methyl-terminated amorphous SiO₂ with residual OH (2.8 Si-CH₃ and 1.4 OH per nm²), a model of SiOCH, reaction [C4H12NSi]* + Ru(C6H6)(chd) → [C4H12NSi]Ru(C6H6)* + chd (Ru(C6H6)(chd) = (benzene)(1,3-cyclohexadiene)ruthenium) at a full inhibitor layer of bis(dimethylamino)dimethylsilane (bound by SiMe2(NMe2)2 + H* → SiC4H12N* + C2H7N; 0.7 per nm²), 1.45 nm² cell, gas at 10 Pa by transition-state theory on optB88-vdW//r²SCAN+rVV10 (remark: not checked against measurements; from a constrained structure, not a true saddle; one patch of a glass that a learned potential made; the products lie above the transition state; the slab may have a lower form; with estimated vibrations) -> log10 of the rate constant of the reaction from the adsorbed state in s⁻¹ (250 °C) -10.9